## aqueous HCl etching of the Ge-O bond in a Ge(GeH3)(OH)2-OGeH3 cluster modelling native germanium oxide, associative reaction path, 1 M etchant as a preformed complex, 3 added explicit waters
PBE0-D3(BJ)/SMD//B3LYP-D4 results
remark: this method missed its lab check
Δ‡G at 25 °C (greatest increase from the reactants or any preceding local minimum): 21.4 kJ mol⁻¹
decadic logarithm of the Eyring–Polanyi rate per bond in s⁻¹ at 25 °C with the pre-formed etchant complex at 1 mol dm⁻³: 9.1

## the aqueous oxidation of the Ge-Si bond of Ge(SiH3)(OH)2-SiH3 (a cluster model of SiGe) by H2O2, 1 further explicit water, etchant at 1 mol/L, multistep oxidation
r2SCAN-D4/SMD//B3LYP-D4 results
remark: this method missed its lab check; ωB97M-V's barriers for Ge and SiGe are far above those from measured etch rates
Δ‡G at 25 °C (greatest increase from the reactants or any preceding local minimum): 79.7 kJ mol⁻¹
log10 of the per-bond transition state theory rate in s⁻¹ at 25 °C in 1 M etchant: -1.2

## aqueous oxidation of the SiHF-Si back bond at an edge site of an H-capped Si10 cluster modelling silicon (100), by H2O2 with NH3, 3 extra explicit H2O, preassociated etchant at 1 mol/L, multistep oxidation
ωB97M-V/SMD//B3LYP-D4 results
remark: this method missed its lab check
Δ‡G at 25 °C (greatest increase from the reactants or any preceding local minimum): 25.5 kJ mol⁻¹
decadic logarithm of the Eyring–Polanyi rate per bond in s⁻¹ at 25 °C with the pre-formed etchant complex at 1 mol dm⁻³: 8.3

## Ge-O bond breaking by HF(aq) in GeO2 modeled as a Ge(OH)3-OGe(OH)3 cluster, microsolvated by 2 extra waters, 1 mol/L etchant, associative route
ωB97M-V/SMD//B3LYP-D4 results
remark: this method missed its lab check
Δ‡G at 25 °C (greatest increase from the reactants or any preceding local minimum): 40.3 kJ mol⁻¹
log10 of the per-bond transition state theory rate in s⁻¹ at 25 °C in 1 M etchant: 5.7
dilute-limit log k at 25 °C (k = second-order Eyring rate constant per bond in M⁻¹ s⁻¹): 5.7

## the aqueous cleavage of the Ge-Ge bond of GeH-Ge at a corner of a ten-atom cage cut from germanium and capped with H, as on a (111) face (a cluster model of germanium) by F⁻, 3 further explicit waters, etchant at 1 mol/L, an alternative to the lowest path found, direct path with no adduct
ωB97M-V/C-PCM//B3LYP-D4 results
remark: this method missed its lab check; rough, as a constrained structure stands in for a saddle; ωB97M-V's barriers for Ge and SiGe are far above those from measured etch rates
Δ‡G at 25 °C (greatest increase from the reactants or any preceding local minimum): 153.5 kJ mol⁻¹

## wet-chemical oxidation of the germanium–silicon bond in Ge(OH)F2–SiH3 (SiGe cluster model) by aqueous peracetic acid, 1 M etchant, +3 explicit H2O, multi-step oxidation
LC-ωPBE-D3(BJ)/SMD//B3LYP-D4 results
remark: this method missed its lab check; B3LYP-D4 and ωB97M-V disagree, so the saddle may be misplaced; ωB97M-V's barriers for Ge and SiGe are far above those from measured etch rates
ΔG‡ at 25 °C (maximum rise in G from the reactants or any prior on- or off-path minimum): 74.1 kJ mol⁻¹
log10 of the per-bond transition state theory rate in s⁻¹ at 25 °C in 1 M etchant: -0.2

## oxidation of the Si-Si bond in the silicon cluster model Si(SiH3)(OH)2-SiH3 by H2O2 in aqueous solution, 1 further explicit water, etchant at 1 mol/L, an alternative to the lowest path found, one-step oxidation
r2SCAN-D4/SMD//B3LYP-D4 results
remark: this method missed its lab check
Δ‡G at 25 °C (greatest increase from the reactants or any preceding local minimum): 57.9 kJ mol⁻¹

## rupture of the Si–N bond of Si(OH)3-NHSi(OH)3 (a molecular model of silicon nitride) by the HF2⁻ anion together with the NH4⁺ cation in water, with 3 extra waters treated explicitly, 1 mol L⁻¹ preassembled etchant, via an associative path other than the lowest path identified
LC-ωPBE-D3(BJ)/SMD//B3LYP-D4 results
remark: this method missed its lab check; ωB97M-V's Si-N barriers are far below those from measured etch rates
Δ‡G at 25 °C (greatest increase from the reactants or any preceding local minimum): 51.0 kJ mol⁻¹

## wet H3PO4 etching of the Si–O bond in Si(CH3)2–O of the cyclic organosilicate low-k model Si(CH3)2O(SiH2O)2, aqueous, 3 additional explicit H₂O, etchant at 1 mol L⁻¹, alternative pathway (associative) rather than the lowest found
PBE0-D3(BJ)/SMD//B3LYP-D4 results
remark: this method missed its lab check
Δ‡G at 25 °C (greatest increase from the reactants or any preceding local minimum): 105.2 kJ mol⁻¹

## aqueous-phase Si-O bond breaking of the silylated oxide or low-k film cluster model Si(OH)3-OSi(CH3)3 by H3PO4, microsolvated by 3 extra waters, 1 mol/L etchant, associative route
ωB97M-V/C-PCM//B3LYP-D4 results
remark: this method missed its lab check
Δ‡G at 25 °C (greatest increase from the reactants or any preceding local minimum): 80.9 kJ mol⁻¹
log10 of the per-bond transition state theory rate in s⁻¹ at 25 °C in 1 M etchant: -1.4

## Si–H bond scission by NH2O⁻(aq) in the SiGe model cluster SiH(GeH3)2–H, 3 additional explicit H₂O, etchant at 1 mol L⁻¹, alternative pathway (associative) rather than the lowest found
PBE0-D3(BJ)/SMD//B3LYP-D4 results
remark: this method missed its lab check; rough, as a constrained structure stands in for a saddle
Δ‡G at 25 °C (greatest increase from the reactants or any preceding local minimum): 76.2 kJ mol⁻¹

## cleavage of the Si–Si bond in the Si cluster model SiF3-SiH(SiH3)2 by aqueous OH⁻, microsolvated by 3 extra waters, 1 mol/L etchant, associative route
PBE0-D3(BJ)/SMD//B3LYP-D4 results
remark: this method missed its lab check
Δ‡G at 25 °C (greatest increase from the reactants or any preceding local minimum): 51.4 kJ mol⁻¹
log10 of the per-bond transition state theory rate in s⁻¹ at 25 °C in 1 M etchant: 3.8

## In-Sb bond breaking by HBr(aq) in InSb modeled as an In(OH)2(H2O)-SbH2 cluster, 3 additional explicit water molecules, 1 M preassociated etchant, incoming ligand binds to the metal first
PBE0-D3(BJ)/SMD//B3LYP-D4 results
remark: this method missed its lab check; the metal has fewer neighbors than in many solids, so may react far more easily than its film; the metal may hold too few waters; ωB97M-V's barriers on metals are below measured ones
Δ‡G at 25 °C (greatest increase from the reactants or any preceding local minimum): 128.4 kJ mol⁻¹
decadic logarithm of the Eyring–Polanyi rate per bond in s⁻¹ at 25 °C with the pre-formed etchant complex at 1 mol dm⁻³: -9.7

## Si–N bond cleavage by aqueous OH⁻ in the silicon nitride cluster model SiF3-NHSiH3, microsolvated by 6 extra waters, 1 mol/L etchant, associative route
ωB97M-V/SMD//B3LYP-D4 results
remark: this method missed its lab check; ωB97M-V's Si-N barriers are far below those from measured etch rates
Δ‡G at 25 °C (greatest increase from the reactants or any preceding local minimum): 63.3 kJ mol⁻¹
log10 of the per-bond transition state theory rate in s⁻¹ at 25 °C in 1 M etchant: 1.7

## the aqueous cleavage of the Si-Si bond of SiH3-SiH3 (a cluster model of silicon) by water, 1 further explicit water, in pure water, direct path with no adduct
ωB97M-V/C-PCM//B3LYP-D4 results
remark: this method missed its lab check
Δ‡G at 25 °C (greatest increase from the reactants or any preceding local minimum): 157.3 kJ mol⁻¹
log10 k (Eyring, per bond, k in s⁻¹, 25 °C, pure water): -14.8

## hydrolysis of the Si–O bond of Si(CH3)2(OH)-OH (a low-k organosilicate cluster model) in aqueous solution, 3 additional explicit water molecules, pure water, direct pathway without an adduct, not the lowest path found
r2SCAN-D4/SMD//B3LYP-D4 results
remark: this method missed its lab check
Δ‡G at 25 °C (greatest increase from the reactants or any preceding local minimum): 130.4 kJ mol⁻¹

## aqueous cleavage of the Si-O bond of SiH(CH3)2-OSiH3 (a cluster model of a silylated oxide or low-k film) by water, neat H₂O, direct path not via an adduct, 3 added explicit H₂O
DLPNO-CCSD(T)/CBS//B3LYP-D4 plus ωB97M-V/SMD solvation results
remark: this method missed its lab check
Δ‡G at 25 °C (greatest increase from the reactants or any preceding local minimum): 135.6 kJ mol⁻¹
log10 k (Eyring, per bond, k in s⁻¹, 25 °C, pure water): -11.0

## the aqueous cleavage of the B-O bond of B(OH)F-OSi(OH)3 (a cluster model of borosilicate glass) by HF with HCl, 3 further explicit waters, etchant at 1 mol/L, its parts already together, associative path
PBE0-D3(BJ)/SMD//B3LYP-D4 results
remark: this method missed its lab check; rough, as its top isn't a saddle
ΔG‡ at 25 °C (maximum rise in G from the reactants or any prior on- or off-path minimum): 34.8 kJ mol⁻¹
decadic logarithm of the Eyring–Polanyi rate per bond in s⁻¹ at 25 °C with the pre-formed etchant complex at 1 mol dm⁻³: 6.7

## Si–O bond cleavage in Si(OH)2F-OSiH3 (a cluster model of SiO2) by H3PO4 together with H3O⁺ in aqueous solution, associative reaction path, 1 M etchant as a preformed complex, 3 added explicit waters
LC-ωPBE-D3(BJ)/SMD//B3LYP-D4 results
remark: this method missed its lab check
Δ‡G at 25 °C (greatest increase from the reactants or any preceding local minimum): 68.8 kJ mol⁻¹
decadic logarithm of the Eyring–Polanyi rate per bond in s⁻¹ at 25 °C with the pre-formed etchant complex at 1 mol dm⁻³: 0.7

## GeF3-NHGe(OH)3 + OH⁻ reaction in water (Ge–N cleavage, cluster model of an oxidized Ge nitride surface), microsolvated by 3 extra waters, 1 mol/L etchant, associative route
r2SCAN-D4/SMD//B3LYP-D4 results
remark: this method missed its lab check
Δ‡G at 25 °C (greatest increase from the reactants or any preceding local minimum): 28.0 kJ mol⁻¹
log10 of the per-bond transition state theory rate in s⁻¹ at 25 °C in 1 M etchant: 7.9

## Si–C bond cleavage in the SiC or SiCO cluster model SiF3-CH2SiH3 by H3PO4 in aqueous solution, 3 additional explicit H₂O, etchant at 1 mol L⁻¹, alternative pathway (associative) rather than the lowest found
r2SCAN-D4/SMD//B3LYP-D4 results
remark: this method missed its lab check
Δ‡G at 25 °C (greatest increase from the reactants or any preceding local minimum): 138.1 kJ mol⁻¹

## aqueous H2O2 oxidation of the Si–H bond in the SiGe model cluster Si(GeH3)(SiH3)2–H, +3 explicit H2O, 1 M etchant, 1-step oxidation, alternative to the lowest route found
ωB97M-V/C-PCM//B3LYP-D4 results
remark: this method missed its lab check; probably too high, as this functional overestimates saddles with a long O-O bond
Δ‡G at 25 °C (greatest increase from the reactants or any preceding local minimum): 189.0 kJ mol⁻¹

## aqueous oxidation of the Si-Sb bond of Si(OH)3-SbH2 (a cluster model of antimony-doped silicon) by peracetic acid, +3 explicit H₂O, c(etchant) = 1 mol/L, stepwise oxidation, alternative to the most favorable path found
LC-ωPBE-D3(BJ)/SMD//B3LYP-D4 results
remark: this method missed its lab check
Δ‡G at 25 °C (greatest increase from the reactants or any preceding local minimum): 89.5 kJ mol⁻¹

## the aqueous cleavage of the Si-Si bond of SiH(OH)-SiH2 in the ring SiH(OH)(SiH2)5 (a cluster model of amorphous silicon) by F⁻, 3 further explicit waters, etchant at 1 mol/L, associative path
ωB97M-V/SMD//B3LYP-D4 results
remark: this method missed its lab check; rough, as its top isn't a saddle
Δ‡G at 25 °C (greatest increase from the reactants or any preceding local minimum): 43.6 kJ mol⁻¹
log10 of the per-bond transition state theory rate in s⁻¹ at 25 °C in 1 M etchant: 5.2
dilute-limit log k at 25 °C (k = second-order Eyring rate constant per bond in M⁻¹ s⁻¹): 5.2